Q: What does DFT-r2SCAN give for PrNi3In6 (Pmmn)?
A: The ħω_p is 3.73 eV, the Fermi-surface rms average of vF is 5.02 ×10⁵ m/s, the resistivity–mean free path product (ρλ) is 18.4 ×10⁻¹⁶ Ω m², the min. plasma freq. is 2.65 eV, the maximum plasma energy ħω_p is 4.65 eV and the product of bulk resistivity and mean free path (ρ0λ) along the optimal axis is 11.9 ×10⁻¹⁶ Ω m².

Q: What does r2SCAN+rVV10 give for K3Ce2NpSe6 (C2/m)?
A: The me* at 3° from the ab-plane normal is 3.3 mₑ, the me* at 3° from a is 4.3 mₑ and the conduction-band effective mass along b is 4.3 mₑ.

Q: What does DFT-HSE06 give for La3Hf2N6 (I4/mmm)?
A: The largest sphere-integrated N moment magnitude is 0.24 Bohr magnetons.

Task: estimate the DFT-r2SCAN result for ordered Rb0.5Na0.5BF4 (R-3m).
Answer: electron DOS effective mass 0.59 mₑ, conduction-band effective DOS at 300 K 1.1e+19 per cm³, energy offset of the second conduction band from the first 3.06 eV, hole mass 15 mₑ, density of states effective mass of holes 25 mₑ and valence-band effective DOS at 300 K 3.1e+21 per cm³

Q: What does r2SCAN+rVV10 give for CuAuTe4 (P2/c)?
A: The volume per atom is 26.7 Å3/atom.

Q: What does DFT-r2SCAN give for Sc5ZrPd4 (P4/mmm)?
A: The ħω_p is 4.78 eV, the Fermi-surface rms average of vF is 4.97 ×10⁵ m/s, the resistivity–mean free path product (ρλ) is 11.4 ×10⁻¹⁶ Ω m², the min. plasma freq. is 3.07 eV, the maximum plasma energy ħω_p is 5.43 eV and the product of bulk resistivity and mean free path (ρ0λ) along the optimal axis is 9.25 ×10⁻¹⁶ Ω m².

Task: estimate the DFT-r2SCAN result for Bi2P4O13 (C2/c).
Answer: single-crystal elastic constant C46 -5.0 GPa

Task: estimate the DFT-r2SCAN result for Zr3AlC (Pm-3m).
Answer: modulus of rigidity 85.0 GPa, Young's modulus 213 GPa, Poisson coefficient 0.25, calculated density 5.63 g cm⁻³, bulk modulus 142 GPa and universal anisotropy index A^U 0.22